- atomic Si on Si-precovered Ir(211) (3.7 Si/nm²), lateral cell area: 1.09 nm²: rev-vdW-DF2 (remark: this method missed its lab check on clean surfaces) ΔE_form (ref. SiH4(g) and H2(g)) -1.50 eV, coverage-induced change in adsorption energy from the clean surface (positive if weaker) 0.96 eV
- V_C close to the interface between nitrided SiO2 and the polar faces of 4H-SiC, 3.8 Å into the 4H-SiC from interface 1, the Si face, (0001), of 4H-SiC against nitrided SiO2, at a site bonded to 4 Si, Fermi level at the VBM of 4H-SiC, against graphite: r²SCAN (remark: one site in one model; not checked against measurements) formation energy of the +2 charge state 2.48 eV, formation energy of the +1 charge state 3.50 eV, formation energy of the 0 charge state 4.81 eV, formation energy of the -1 charge state 6.97 eV, formation energy of the -2 charge state 9.02 eV
- atomic H adsorbed on Ru(10-15) precovered with 0.6 cymene per nm², 1.69 nm² cell, cymene: p-cymene: RPBE//rev-vdW-DF2 (remark: the same calculation in rev-vdW-DF2 missed its lab check on clean surfaces; the search may have missed a lower arrangement of the layer) formation energy referenced to gas-phase H2 -0.57 eV